{"formula": "tetragonal B4P2NSb", "sg": "No. 115", "xc": "r²SCAN", "lowest optical phonon frequency at Γ (imaginary shown as negative) [cm-1]": -278.4}